compound; case; theory; remark; result
interfacial O in the Cu(111)/Si3N4(0001) coincidence interface (beta polymorph of Si3N4); one solute atom per 0.50 nm², matched at 9:1 surface cells, rotated by 0°, Si3N4 strained by -0.3% and -0.3%; DFT-PBEsol; "the same calculation in r2SCAN missed its lab check; an idealized interface, with no sites tried inside the Si3N4; the conductor would break within itself first; the fracture surfaces are metastable"; Rice-Wang embrittlement energy per solute atom, signed negative for embrittlers and positive for cohesion enhancers, solute ending up on the Cu fracture surface -0.02 eV
otherwise H-covered GaN(0001), with one In atom in the nearest like top site that isn't bonded to the site; "reaction NH3(g) + CH3* → NH2* + CH4(g) (exchange with a surface group; the molecule's H atom bonds to the surface group's C atom, and the rest of the molecule stays on the surface) at a surface Ga atom, H on three top atoms in four, a neighbouring Ga bears H, 1.05 nm² cell"; rev-vdW-DF2//r2SCAN+rVV10; not checked against measurements; "ΔE‡ (from the adsorbed state) 1.44 eV; TS energy vs. separated reactants -0.27 eV; ΔE‡_rev (adsorbed products) 0.26 eV"
amorphous In-Ga-Zn oxide (In:Ga:Zn = 2:2:1); "O atom (bonded to 2 In, 1 Ga and 1 Zn; 2.80 Å from the defect) at interstitial H (charge -1; as a hydroxyl; nearest metals Zn at 2.5 Å, Ga at 2.5 Å, In at 2.8 Å, Zn at 2.8 Å and In at 3.0 Å)"; HSE06 on r2SCAN geometries; "such values missed their lab check; a learned potential made the glass; metals trap two of the electrons, and in HSE06 such forms are almost never as stable as charge +1"; electric quadrupole coupling constant C_Q of the O-17 nucleus 2.88 MHz
CH3NH2 adsorbed on Si-terminated PtSi(011) (axes b < a < c); -; detailed balance with unit sticking on rev-vdW-DF2; this method missed its lab check on binding energies; "log₁₀ of the desorption rate coefficient in s⁻¹ at 200 °C 1.8; log₁₀ of the desorption rate coefficient in s⁻¹ at 300 °C 4.3; log₁₀ of the desorption rate coefficient in s⁻¹ at 400 °C 6.1"
Rh(CH2CHCCH2)Cp adsorbed on Rh(111); -; optB88-vdW//rev-vdW-DF2; the same calculation in rev-vdW-DF2 missed its lab check; formation energy referenced to solid Rh and gas-phase CH4 and H2 7.97 eV
gas-phase reaction ZnCl(NEtMe) → ZnHCl + MeN=CHMe; -; ωB97M-V//PBE0-D3(BJ); not checked against measurements; "single-step barrier height in enthalpy at 298 K 173.2 kJ mol⁻¹; GTS − G_reactants at 298 K and 1 bar, single step 175 kJ mol⁻¹; GTS − G_reactants at 500 K and 1 bar, single step 174 kJ mol⁻¹; GTS − G_reactants at 700 K and 1 bar, single step 174 kJ mol⁻¹"
(0001) surface of β-Si3N4 bearing 6.0 NH2 and 6.0 NH per square nanometer; "band of the C-C stretch of CH3 bonded to C (mixed with the rock of CH3 bonded to C; one mode per cell) at the reacting site after the step N-H* + Hf(NEtMe)4 → N-Hf(NEtMe)3* + HNEtMe, 1.5 nm² cell"; rev-vdW-DF2; "not checked against measurements; the product may have lower forms"; infrared intensity I⊥ (per cell, field perpendicular to the surface plane) 1.3 km/mol
amorphous SiO2 with 4.1 Si-CH3 per nm²; "surface O atom (bonded to 2 Si; 3.8 Å below the adsorbate-free surface's top heavy atom) beside reacted XeF2 (split into Xe (with no bond to the surface), CH3F (with CH3 from the slab, with no bond to the surface) and F (on Si)), coverage 0.69 per nm²"; r2SCAN ΔSCF on r2SCAN+rVV10 geometries; "its lab check passed, but had no case like this; one small patch, and a learned potential made the glass; other products may be lower"; "binding energy Eb of the oxygen 1s level with respect to the vacuum level of the surface without adsorbates (calibrated to one measured line) 537.29 eV; oxygen 1s core-electron binding energy shift (ΔCEBE) from the same level in the substrate -0.05 eV; initial-state contribution to the O 1s core-level shift relative to the substrate peak -0.02 eV; ΔBE_final(O 1s) vs. substrate peak -0.03 eV"